First-principles data

Within one-shot HSE06 on r²SCAN+rVV10 orbitals and geometries, a freestanding Hf0.5Zr0.5O2 membrane with (101) faces and 3 cation layers, derived from the tetragonal P42/nmc polymorph (indexed using lattice parameters 3.6, 3.6 and 5.2 Å, alternating planes of hafnium and zirconium, uptake of 4 H2O per 45 Å² cell on each face) (remark: not checked against measurements; it may have no barrier to the lower form; sensitive to the arrangement of H; only metastable; the k-mesh can miss a band edge) is found to have an electron affinity (from the bulk band edge, face with the higher vacuum level) of 0.53 eV and an electron affinity (from the bulk band edge, face with the lower vacuum level) of 0.50 eV.
A surface Si atom (bonded to 4 O, and to O of the adsorbate; 1.5 Å below the adsorbate-free surface's top heavy atom) beside intact adsorbed MeOH on dried amorphous SiO2, with strained, exposed Si and 1.4 free OH per nm² (coverage 0.69 per nm²) was studied in HSE06 ΔSCF on r²SCAN+rVV10 geometries (remark: its lab check passed, but had no case like this; one small patch, and a learned potential made the glass; the surface is metastable, as it has a lower form), where its core-level Si 2p3/2 binding energy (from the vacuum level of the adsorbate-free surface, calibrated to one measured line) equals 109.70 eV and its core-level Si 2p3/2 binding-energy shift (relative to the substrate's own line) equals 0.84 eV.
Within LAK, N_O in the TiN(001)/a-Ta2O5/TiN(001) stack (interface 1, 2.1 Å from the electrode's outermost plane, site bonded to 2 Ta and 1 Ti, 8.6×10¹³ /cm²) (remark: one site in one model; the oxide holds a little charge at the Fermi level; only its sign was checked against measurements) is found to have a shift of the electron barrier (positive if the effective work function rises) of 0.03 eV.
Slip by 1/2[1-11] on (110) in RuTi (Pm-3m) was studied in LDA on r²SCAN geometries (remark: not checked against measurements), where its unstable stacking fault energy (relaxed only along the normal) equals 1849 mJ/m² and its fault energy after the whole slip (relaxed only along the normal) equals 1316 mJ/m².
an isolated pair of neutral Cr atoms (lowest electronic state found, head-on collision, by centre-of-mass energy) was studied in scalar-relativistic r²SCAN (remark: not checked against measurements), where its distance of closest approach (at 1000 eV) equals 0.507 Å and its distance of closest approach (at 3000 eV) equals 0.3416 Å.
polar orthorhombic (Pca21) ZrO2 with uncompensated vacancies on 1.56% of the O sites ((111) film at -2% biaxial strain, Zr32O63 cell) was studied in r²SCAN (remark: not checked against measurements), where its mean static permittivity (at fixed strain) equals 24.6, its static permittivity normal to the film (at fixed strain) equals 25.9, its mean optical permittivity equals 5.25, its static permittivity along the long axis a (at fixed strain) equals 21.0, its static permittivity along b (at fixed strain) equals 25.8 and its static permittivity along the polar axis c (at fixed strain) equals 26.8.
Within ωB97M-V without VV10//ωB97X-D3(BJ), gaseous SiOCl(OH) (name: chloro(hydroxo)oxosilicon) (remark: not checked against measurements) is found to have a mean static electronic polarizability of 6.52 Å³.
Within r²SCAN + Landauer transport, the Si-rich antiphase boundary on (0 0 1) with displacement vector 1/3[0 0 1] in C11b MoSi2 (remark: this method missed its lab check on pure metals' clean boundaries; sensitive to the cell, as the crystal has few channels) is found to have a specific resistance of 3.38 fΩ m², a mean electron reflection probability of 28.8 % and a Landauer conductance per area of 0.08515 ×10¹⁵ S/m².
Within r²SCAN, tungsten (Im-3m, #229) (stretched along [210], otherwise unconstrained) is found to have a transverse strain (perpendicular to the load and to [001], at 1% tensile strain) of -0.3 %, a transverse strain (perpendicular to the load and to [001], at 2.5% tensile strain) of -0.8 %, a transverse strain (perpendicular to the load and to [001], at 5% tensile strain) of -1.5 %, a transverse strain (perpendicular to the load and to [001], at 7.5% tensile strain) of -2.2 %, a transverse strain (perpendicular to the load and to [001], at 10% tensile strain) of -3.0 % and a transverse strain (perpendicular to the load and to [001], at 12.5% tensile strain) of -3.9 %.
Within r²SCAN-D4/SMD//B3LYP-D4 with no outer waters and a literature proton hydration energy, [GeCl3(OH)](aq) + H⁺(aq) + Cl⁻(aq) = [GeCl4](aq) + H2O (remark: not checked against measurements, and ωB97M-V/SMD's mean absolute error on binding constants is 8.1 log units) is found to have a log10 of the equilibrium constant at 25 °C of 1.8.
Within B2GP-PLYP-D3(BJ)//ωB97X-D3(BJ), the gas-phase dissociative ionization e⁻ + Hhfac → CF3CCHC(O)CF3 + OH⁺ + 2 e⁻ (parent molecule: hexafluoroacetylacetone (enol)) (remark: this method's mean absolute error is over its lab check's limit) is found to have a thermochemical threshold energy at 0 K of 18.12 eV.
Within r²SCAN, interstitial B at the coincidence interface of Al-terminated θ-CuAl2(001) with O-terminated α-quartz SiO2(0001) (Γ = 1/1.08 atoms/nm², 3:5 interface supercell, twisted by 15°, SiO2 lattice strained 3.5% and -0.4%) (remark: not checked against measurements; an idealized interface, with no sites tried inside the SiO2; the partner has distorted; the conductor would break within itself first; the fracture surfaces are metastable; the bare oxygen-rich face may have a lower form) is found to have a free-surface segregation energy from an interstitial site in bulk CuAl2 (negative if bound) (solute on the CuAl2 fracture surface) of -0.12 eV.
oxygen interstitial in melt-quenched amorphous InGaZnO4 (270 K/ps) (at a site where it rests at charge 0 as a peroxide ion, with O bonded to Zn at 2.02 Å, Ga at 2.06 Å, and O bonded to Ga at 1.98 Å, Zn at 2.03 Å) was studied in HISS (remark: a learned potential made the glass; not checked against measurements, and a related check on crystals missed; a single hole may be bound too weakly; one site in one model; includes a lasting rearrangement of the glass), where its effective correlation energy U equals -0.27 eV.
gaseous RuCpCl (name: chloro(cyclopentadienyl)ruthenium) was studied in ωB97M-V//ωB97X-D3(BJ) (remark: not checked against measurements), where its vertical ionization energy equals 7.95 eV, its adiabatic ionization energy equals 7.79 eV and its vertical electron affinity equals 0.52 eV.
A surface Si atom (bonded to 3 Si, and to Si of the adsorbate; level with the adsorbate-free surface's top heavy atom) beside the adsorbed product of the step Si-H* + SiHCl3 → Si-SiHCl2* + HCl on silicon (100) surface in the 2×1 reconstruction with one hydrogen atom bonded to each dimer atom (adsorption density 0.85 nm⁻²) was studied in HSE06 ΔSCF on r²SCAN+rVV10 geometries (remark: its lab check passed, but had no case like this; the product may have lower forms), where its core-level Si 2p3/2 binding energy (from the vacuum level of the adsorbate-free surface, calibrated to one measured line) equals 104.10 eV and its core-level Si 2p3/2 binding-energy shift (relative to the substrate's own line) equals 0.19 eV.
Within TASK on r²SCAN geometries, SiGe (space group F-43m) doped with 7.3×10²⁰ cm⁻³ Sb occupying 3.12% of the Si sublattice (ordered-alloy model without spin-orbit coupling, periodic arrangement of neutral dopant atoms, undoped bulk r2SCAN cell dimensions) (remark: not checked against measurements) is found to have a shift of the valence band edge on doping (aligned at the host's cores) of -0.044 eV, a spectral weight kept by the valence band edge of 99 %, a share of the valence band edge on Sb of 2.7 %, a shift of the conduction band edge on doping (aligned at the host's cores) of -0.075 eV, a spectral weight kept by the conduction band edge of 98 % and a share of the conduction band edge on Sb of 4.5 %.